amorphous SiO2 with 2.1 OSiMe3/nm² and 2.1 OH/nm², band of the antisymmetric C-H stretch of CH3 bonded to Si (18 modes per cell), cell area 1.5 nm² | rev-vdW-DF2 (remark: not checked against measurements; one small patch, and a learned potential made the glass) | integrated IR absorption intensity per cell, polarised along the surface normal: 25 km/mol
clean Si(001)-2×1, band of the symmetric Ge-Si stretch of SiH2 bonded to two Ge (one mode per cell) at the reacting site after the step SiH2(g) → SiH2* (at the two atoms of one dimer (bare Ge and bare Ge)), 2.4 nm² cell | PBEsol (remark: not checked against measurements; the product may have lower forms; rough, from few k-points) | infrared band strength per cell, summed over the two in-plane axes: 3.0 km/mol